r²SCAN run on Al on the Ni site at the (110) twin boundary in MnP-type NiSi, 1.47 solute atoms per nm² finished: smallest distance between an aluminum atom and any silicon atom = 2.47 Å, smallest distance between an aluminum atom and any nickel atom = 2.56 Å, Al solute Bader net charge = 2.07 e, increase in normal expansion over the pure, solute-free grain boundary = 0.07 Å